## clean W(110) surface, reaction Hf(MeCp)2Me(OMe) → C14H19HfO* + H* (by C-H scission; Hf(MeCp)2Me(OMe) = methoxo(methyl)bis(methylcyclopentadienyl)hafnium), in-plane cell area 1.13 nm², pressure of the gas 10 Pa
transition-state theory on rev-vdW-DF2//r2SCAN+rVV10 results
remark: this method missed its lab check on sticking probabilities; crowded by its periodic images; with estimated vibrations
log10 of the reverse rate constant in s⁻¹ (250 °C): 4.1
log10 of the reaction probability per collision (250 °C): 0.0

## clean Ru(0001) surface, reaction Hf(NMe2)4 → C8H23HfN4* + H* (by C-H scission; Hf(NMe2)4 = tetrakis(dimethylamido)hafnium) at a full inhibitor layer of butanal (bound by butanal → C4H7O* + ½ H2; 3.8 per nm²), in-plane cell area 1.57 nm², pressure of the gas 10 Pa
transition-state theory on optB88-vdW//r2SCAN+rVV10 results
remark: not checked against measurements; a product has no bond to the surface, and might desorb; with estimated vibrations
log10 of the reverse rate constant in s⁻¹ (250 °C): 7.9

## a-HfO₂ (6.7 OH/nm²), reaction O-H* + Hf(NMe2)4 → O-Hf(NMe2)3* + HNMe2 (Hf(NMe2)4 = tetrakis(dimethylamido)hafnium) at a full inhibitor layer of butylphosphonic acid (bound by BuPO3H2 + OH* → PC4H10O3* + H2O; 3.3 per nm²), less one molecule per cell,, in-plane cell area 1.19 nm², pressure of the gas 10 Pa
transition-state theory on optB88-vdW//r2SCAN+rVV10 results
remark: not checked against measurements; one patch of a glass that a learned potential made; other bonds change too; with estimated vibrations
log10 of the reverse rate constant in s⁻¹ (250 °C): -1.3

## a-Al₂O₃ (7.2 OH/nm²), reaction O-H* + HfCpCl3 → O-Hf(C5H5)Cl2* + HCl (HfCpCl3 = trichloro(cyclopentadienyl)hafnium), in-plane cell area 1.11 nm², pressure of the gas 10 Pa
transition-state theory on optB88-vdW//r2SCAN+rVV10 results
remark: r2SCAN+rVV10 missed its lab check on sticking probabilities; a higher saddle may lie on the way; a lower path may exist; one patch of a glass that a learned potential made; other bonds change too; the slab has a lower form; with estimated vibrations
log10 of the reverse rate constant in s⁻¹ (250 °C): 9.9
log10 of the reaction probability per collision (250 °C): 0.0

## TiN(100) (clean surface), reaction Ru(EtCp)(dmpd) → Ru(dmpd)* + EtCp* (Ru(EtCp)(dmpd) = (2,4-dimethylpentadienyl)(ethylcyclopentadienyl)ruthenium) at a full inhibitor layer of trimethoxy(propyl)silane (bound by Si(nPr)(OMe)3 → SiC5H13O2* + CH3O*; 1.7 per nm²), in-plane cell area 1.78 nm², pressure of the gas 10 Pa
transition-state theory on optB88-vdW//r2SCAN+rVV10 results
remark: not checked against measurements; a product has no bond to the surface, and might desorb; a spectator ligand has slipped on or left its metal; from a constrained structure, not a true saddle; with estimated vibrations
log10 of the reverse rate constant in s⁻¹ (250 °C): -1.1

## a-SiO₂ (4.1 OH/nm²), reaction [C2H2N3]* + Ru(EtCp)2 → EtCp* + [C2H2N3]Ru(EtCp) (Ru(EtCp)2 = bis(ethylcyclopentadienyl)ruthenium) at a full inhibitor layer of 1,2,4-triazole (bound by triazole + OH* → C2H2N3* + H2O; 3.4 per nm²), in-plane cell area 1.45 nm², pressure of the gas 10 Pa
transition-state theory on r2SCAN+rVV10 results
remark: not checked against measurements; a higher saddle may lie on the way; from a constrained structure, not a true saddle; one patch of a glass that a learned potential made; the by-product is still bonded; the slab has a lower form; with estimated vibrations
log10 of the reverse rate constant in s⁻¹ (250 °C): 1.2

## amorphous Si₃N₄ with 4.3×10¹⁴ cm⁻² NH₂ and 4.3×10¹⁴ cm⁻² NH, reaction APTES → SiC9H23NO3* (in which the surface's N-Si bond parts; APTES = (3-aminopropyl)triethoxysilane), in-plane cell area 1.16 nm², pressure of the gas 10 Pa
transition-state theory on optB88-vdW//r2SCAN+rVV10 results
remark: r2SCAN+rVV10 missed its lab check on sticking probabilities; its edge-sharing tetrahedra may be unusually reactive; one patch of a glass that a learned potential made; other bonds change too; the slab has a lower form; with estimated vibrations
log10 of the reverse rate constant in s⁻¹ (250 °C): -3.7

## bare cubic TaN(100), distorted, reaction Ru(dmpd)2 → C14H21Ru* + H* (by C-H scission, on the surface's metal atoms; Ru(dmpd)2 = bis(2,4-dimethylpentadienyl)ruthenium), in-plane cell area 1.54 nm², pressure of the gas 10 Pa
transition-state theory on rev-vdW-DF2//r2SCAN+rVV10 results
remark: this method missed its lab check on sticking probabilities; its electronic state is in doubt; other bonds change too; the ideal slab's distortion is peculiar to this cell
log10 of the reverse rate constant in s⁻¹ (250 °C): 5.0
log10 of the reaction probability per collision (250 °C): 0.0

## clean Mo(110) surface, reaction Si(OH)(OtBu)3 → C12H27O4Si* + H* (by O-H scission; Si(OH)(OtBu)3 = tris(tert-butoxy)(hydroxy)silane), in-plane cell area 1.12 nm², pressure of the gas 10 Pa
transition-state theory on rev-vdW-DF2//r2SCAN+rVV10 results
remark: this method missed its lab check on sticking probabilities; crowded by its periodic images; with estimated vibrations
log10 of the reverse rate constant in s⁻¹ (250 °C): -5.0
log10 of the reaction probability per collision (250 °C): 0.0

## bare Cu(111), reaction Hf(NMe2)4 → C8H23HfN4* + H* (by C-H scission; Hf(NMe2)4 = tetrakis(dimethylamido)hafnium) at a full inhibitor layer of thiophene (bound by thiophene → C4H3S* + ½ H2; 4.7 per nm²), less one molecule per cell,, 1.48 nm² cell, gas at 10 Pa
transition-state theory on optB88-vdW//r2SCAN+rVV10 results
remark: not checked against measurements; a product has no bond to the surface, and might desorb; with estimated vibrations
log10 of the reverse rate constant in s⁻¹ (250 °C): 9.1

## amorphous Ta2O5 with 4.7 OH per nm², reaction [C2H5O]* + Hf(NMe2)4 → NMe2* + [C2H5O]Hf(NMe2)3 (Hf(NMe2)4 = tetrakis(dimethylamido)hafnium) at a full inhibitor layer of ethanol (bound by EtOH + OH* → C2H5O* + H2O; 4.7 per nm²), 1.27 nm² cell, gas at 10 Pa
transition-state theory on optB88-vdW//r2SCAN+rVV10 results
remark: not checked against measurements; from a constrained structure, not a true saddle; in the adsorbed product the ligand only bridges to the surface; one patch of a glass that a learned potential made; the products lie above the transition state; the slab has a lower form; with estimated vibrations
log10 of the reverse rate constant in s⁻¹ (250 °C): 4.6

## a-TiO₂ (4.1 OH/nm²), reaction C2H3O2* + H2O → AcOH + OH* at a full inhibitor layer of acetic acid (bound by AcOH + OH* → C2H3O2* + H2O; 4.1 per nm²), in-plane cell area 1.46 nm², pressure of the gas 10 Pa
transition-state theory on ωB97M-V//r2SCAN+rVV10 results
remark: r2SCAN+rVV10 missed its lab check on layers' densities and losses; one patch of a glass that a learned potential made
log10 of the reverse rate constant in s⁻¹ (250 °C): 12.1
Arrhenius activation energy of desorption of the gaseous product (250 °C): 1.24 eV
log10 of the rate constant of desorption of the gaseous product in s⁻¹ (250 °C): 5.6
log10 of the reaction probability per collision (250 °C): -4.6

## clean Co(0001) surface, reaction C6H6N* + H2O → aniline + OH* at a full inhibitor layer of aniline (bound by aniline → C6H6N* + ½ H2; 2.0 per nm²), in-plane cell area 1.47 nm², pressure of the gas 10 Pa
transition-state theory on r2SCAN+rVV10 results
remark: this method missed its lab check on layers' densities and losses; an unconfirmed saddle; the reference surface isn't in its lowest form; the saddle covers only part of the step; the top comes before the co-reactant splits; with estimated vibrations
log10 of the reverse rate constant in s⁻¹ (250 °C): 9.9
log10 of the reaction probability per collision (250 °C): -2.2

## bare C54-TiSi2(001), reaction MoO2Br2 → MoO2* + Br* + Br* (in which further bonds part too), 1.57 nm² cell, gas at 10 Pa
transition-state theory on rev-vdW-DF2//r2SCAN+rVV10 results
remark: this method missed its lab check on sticking probabilities; a lower path may exist; its electronic state is in doubt; other bonds change too; the slab has a lower form
log10 of the reverse rate constant in s⁻¹ (250 °C): 5.9
log10 of the reaction probability per collision (250 °C): 0.0

## amorphous MoO₃, OH coverage 4.1 nm⁻² (native MoOx model), reaction O-H* + Ru(chd)(CO)3 → O-Ru(CO)3(chd·H)* (Ru(chd)(CO)3 = tricarbonyl(1,3-cyclohexadiene)ruthenium), in-plane cell area 1.46 nm², pressure of the gas 10 Pa
transition-state theory on rev-vdW-DF2//r2SCAN+rVV10 results
remark: this method missed its lab check on sticking probabilities; one patch of a glass that a learned potential made; with estimated vibrations
log10 of the reverse rate constant in s⁻¹ (250 °C): 3.9

## hydroxylated monoclinic ZrO2(-111), with 4.5 bridging OH per nm², reaction O-H* + MoO2Br2 → O-MoO2Br* + HBr, 1.33 nm² cell, gas at 10 Pa
transition-state theory on HSE06-D3(BJ)//r2SCAN+rVV10 results
remark: r2SCAN+rVV10 missed its lab check on sticking probabilities; with estimated vibrations
log10 of the reverse rate constant in s⁻¹ (250 °C): 10.6
log10 of the reaction probability per collision (250 °C): 0.0

## native oxide of tungsten, modeled as amorphous WO₃ with 4.1 OH per nm², reaction [C4H12NSi]H* + MoO2Cl2 → [C4H12NSi]MoO2Cl* + HCl at a full inhibitor layer of bis(dimethylamino)dimethylsilane (bound by SiMe2(NMe2)2 + 2 H* → SiC4H13N* + C2H7N; 2.0 per nm²), in-plane cell area 1.46 nm², pressure of the gas 10 Pa
transition-state theory on HSE06-D3(BJ)//r2SCAN+rVV10 results
remark: not checked against measurements; a product has no bond to the surface, and might desorb; from a constrained structure, not a true saddle; one patch of a glass that a learned potential made; other bonds change too; the reference layer relaxed to a lower form; with estimated vibrations
log10 of the reverse rate constant in s⁻¹ (400 °C): 8.7

## clean Pt(111) surface, reaction Hf(NMe2)4 → C8H23HfN4* + H* (by C-H scission; Hf(NMe2)4 = tetrakis(dimethylamido)hafnium) at a full inhibitor layer of 3-hexyne (bound by hexyne → C6H9* + ½ H2; 3.0 per nm²), in-plane cell area 1.67 nm², pressure of the gas 10 Pa
transition-state theory on r2SCAN+rVV10 results
remark: not checked against measurements; a product has no bond to the surface, and might desorb; with estimated vibrations
log10 of the reverse rate constant in s⁻¹ (250 °C): 9.0